Computed values

At the hybrid DFT (HSE06) level, purple plague (AuAl2) (space group Fm-3m, #225) (uniaxial strain ε = -1% along [110]) shows a computed band gap of 0.0 eV. Experimentally, unstrained AuAl2 (Fm-3m) has a band gap of 0 eV (a metal, no gap). At the rVV10+SOC level, Ni6AgAu (space group P4/mmm) (no spin) (remark: doubtful: it includes the strain energy of another functional's geometry) shows an energy relative to the ferromagnetic start of 32.24 meV per Ni atom. According to TM, Ti8PdAuZn2 (space group I4/mmm, #139) has a computed band gap of 0.0 eV. At the LAK level, FeAlSn (space group I4mm, #107) (remark: doubtful: the run may have ended in a false, metastable or unconverged electronic or spin state) shows a density of states within about 0.2 eV of the Fermi level of 0.626 states/eV per atom, a mean Fermi velocity of 2.836 10⁵ m/s, a spin polarisation near the Fermi level of -54.52 % and a largest spin moment on one atom of 1.820 μB. At the r2SCAN+D3(BJ) level, Hf2VS4Se2 (space group P3m1, #156) shows a magnetic moment of 0.1 μB/atom. At the DFT (LDA) level, C18H10Te2 (space group P2_1/c, #14) shows a formation energy of 0.1 eV/atom. According to HISS, La2Zr2O7 (space group Fd-3m) (+2% biaxial strain in the (001) plane, other dimensions held) has a computed band gap of 6.4 eV. According to DFT (r2SCAN), Al4Co5 (space group I4/mmm) has a magnetic moment of 0.7 μB/atom.